DFT results

PBEsol on HSE06 geometries gives Mg on Si's site next to interstitial H in 4H-SiC (space group P63mc) (4H polytype, charge +1, spin 1, on the quasi-cubic site of Si, about Cs symmetry, nucleus: Si with 4 C at 1.85 to 1.88 Å, 1.85 Å from the atom with the most spin, mean of 2 alike) a Voronoi atomic spin population ρ of 0.005 electrons.

rev-vdW-DF2 predicts that AlH(CH3)Cl adsorbed on Al-terminated RuAl(100) has a length of the Al–Cl bond in the adsorbed state of 2.31 Å and a length of the Al–H bond in the adsorbed state of 1.76 Å.

ωB97X-D3(BJ) gives gaseous FeCpH(CO) (name: carbonyl(cyclopentadienyl)hydridoiron) an E_ZPE of 2.713 eV.

transition-state theory on r2SCAN+rVV10 gives one H2O molecule in non-crystalline Si2N2O (diffusion bottleneck of a single cell, in an Si7N5O2 ring, centered 1.89 Å from the closest atom of the guest-free glass, closest contact d(H–O) = 1.29 Å) (remark: not checked against measurements; a learned potential made the glass; may hold only below about 10^2 Pa; for the intact gas, which may also react with the glass; uncertain by an order of magnitude or more; a real film may be far more permeable) a log10 P at 25 °C for that cell (dilute-gas permeability P in mol/(m·s·Pa)) of -64.3.

scalar-relativistic r2SCAN gives an isolated neutral Co–Au atom pair (lowest state identified, spin-unrestricted SCF) a difference between the numbers of majority- and minority-spin electrons at 1.8 Å of 2, a difference between the numbers of majority- and minority-spin electrons at 2 Å of 2 and a difference between the numbers of majority- and minority-spin electrons at 2.2 Å of 2.

B3LYP-D4/C-PCM with 12 explicit outer waters predicts that aqueous [MoOF3(OH)2]²⁻ (octahedral, doublet) has a mean length of the Mo–F bonds of 2.059 Å, an average Mo–O distance to the oxo ligands of 1.709 Å, a d_avg(Mo–OH) of 1.964 Å, a total number of HBs donated to the outer solvating waters of 2 and a number of hydrogen bonds donated to the solute by outer-shell water molecules of 8.

dielectric-dependent range-separated hybrid r2SCAN predicts that Se-site Si in free-standing 2H-MoSe2 single layer (remark: depends on the cell's size; such values missed their lab check) has a charge-state transition level (+/0) referenced to the VBM of 0.10 eV, a donor ionization energy (+/0) of 2.33 eV and a charge-state transition energy E(+1/0) on the absolute vacuum scale of -5.88 eV.

rev-vdW-DF2 gives the band of the Hf-O stretch of OH bonded to Hf (mixed with the torsion of OH bonded to Hf; 2 modes per cell) at the reacting site before the step O-H* + HfI4 → O-HfI3* + HI on hydroxylated monoclinic HfO2(-111), with 2.3 terminal OH and 2.3 bridging OH per nm² (1.3 nm² cell) (remark: not checked against measurements; less sure, as it couples to atoms that were held) an infrared intensity I_⊥ (per cell, field perpendicular to the surface plane) of 61 km/mol.